Within r2SCAN meta-GGA, MgNi2AsP in Fmm2, no. 42 (remark: doubtful: the cell and its end members may not have kept one structure) is found to have a mixing energy relative to MgNi2P2 and MgNi2As2 in the I4/mmm structure of 9.198 meV/atom.

Mg2Ni4As3P in Amm2 was studied in r2SCAN meta-GGA (remark: doubtful: the cell and its end members may not have kept one structure), where its mixing energy relative to MgNi2P2 and MgNi2As2 in the I4/mmm structure equals -0.356 meV/atom.